When Al1 K1 O8 Se2 (space group C2/m, no. 12) is calculated with DD-r2SCANH, the calculated minimum direct energy gap is 8.280 eV.

We ran r2SCAN on ordered W0.5Mo0.5Si2 (space group P4/nmm, no. 129) and found that its atomic volume is 13.4 Å^3/atom.

We ran HSE06 on Br4 Cl2 In1 Rb1 Sn1 (space group C2, no. 5) (-0.8% (001) biaxial strain) and found that its calculated minimum direct energy gap is 3.383 eV.

We ran LDA (VWN) on Hf2TaCN2 (space group I4mm) and found that its density of electronic states g(E) within roughly 0.2 eV on either side of the Fermi level is 0.270 states/eV per atom.

When Ge1 Mo2 N1 (space group P63/mmc, no. 194) is calculated with HSE06, the density of electronic states g(E) within roughly 0.2 eV on either side of the Fermi level is 0.761 states/eV per atom.

We ran PBEsol on Cu1 N2 P1 (space group I-42d, no. 122) (ε_[001] = -3.6%, uniaxial) (remark: without LO-TO splitting) and found that its highest Γ-point phonon frequency is 997 cm⁻¹.

We ran BEEF-vdW on Si1 Ta5 (space group Cmmm, no. 65) and found that its density of electronic states g(E) within roughly 0.2 eV on either side of the Fermi level is 0.738 states/eV per atom.

When K1 Na2 O1 P1 S3 (space group Cm, no. 8) (+4.5% (001) biaxial strain) is calculated with r2SCAN, the largest O–ligand distance in the first coordination shell is 1.531 Å and the lattice strain perpendicular to the (001) planes is -7.986 %.

We ran PBEsol on Cu2 Hf3 Zn1 (space group P4/mmm, no. 123) and found that its atomic volume is 16.7 Å^3/atom.

We ran PBEsol on Co1 Ge1 Zr2 (space group P21/m, no. 11) (remark: without LO-TO splitting) and found that its highest Γ-point phonon frequency is 242 cm⁻¹.

We ran HSEsol on KIF2 (space group P63/mmc) (+1.5% biaxial strain in the (10-10) plane) (remark: without LO-TO splitting) and found that its highest Γ-point phonon frequency is 484 cm⁻¹.

When ordered ZnGe0.5Si0.5Sb2 (space group I-4, no. 82) is calculated with PBEsol, the C44 is 39.41 GPa, the largest normal-mode wavenumber at the simulation cell's Brillouin-zone center is 328.7 cm⁻¹, the Poisson's ratio (Voigt–Reuss–Hill average) is 0.264, the longitudinal wave velocity of the polycrystalline aggregate is 4.194 km s⁻¹, the isotropic aggregate VS is 2.374 km s⁻¹ and the Debye temperature ΘD from the average sound velocity is 260.3 K.